DFT results

[rev-vdW-DF2] SiH₃ on Si-terminated Mo₃Si(110) with 5.9 I atoms per nm² preadsorbed, 1.35 nm² cell (remark: an adsorbed state may be short-lived): nearest-neighbour distance from adsorbate Si to surface Si = 2.37 angstrom, minimum adsorbate–surface Si–Mo distance = 2.49 angstrom, minimum adsorbate–surface H–Mo distance = 1.78 angstrom, maximum Si-H bond length within the adsorbate = 1.81 angstrom
[rev-vdW-DF2] SiH₂I on Ni/Si-terminated NiSi(111) + 0.6 iPr-dad/nm² precoverage, 1.54 nm² cell, iPr-dad: 1,4-diisopropyl-1,4-diazabutadiene: nearest-neighbour distance from adsorbate Si to surface Si = 2.34 angstrom, intramolecular Si–H bond length of the adsorbed species = 1.50 angstrom, intramolecular Si–I bond length of the adsorbed species = 2.51 angstrom
[rev-vdW-DF2] SiOCH₃ adsorbed at the Si-terminated ZrSi₂(021) surface, indexed with c < a < b: nearest-neighbour distance from adsorbate Si to surface Si = 2.40 angstrom, minimum adsorbate–surface Si–Zr distance = 2.94 angstrom, intramolecular C–H bond length of the adsorbed species = 1.10 angstrom, intramolecular C–O bond length of the adsorbed species = 1.43 angstrom, intramolecular O–Si bond length of the adsorbed species = 1.65 angstrom
[rev-vdW-DF2] SiH₃ on Si-terminated NbSi₂(101̄2) with 9.1 Cl atoms per nm² preadsorbed, 1.53 nm² cell (remark: the surface itself rearranges; the layer rearranges into a lower form than its reference; an adsorbed state may be short-lived; the layer has a lower arrangement that the search missed; the search may have missed a lower arrangement of the layer; may include a further rebuilding of the surface): nearest-neighbour distance from adsorbate Si to surface Si = 2.39 angstrom, maximum Si-H bond length within the adsorbate = 1.49 angstrom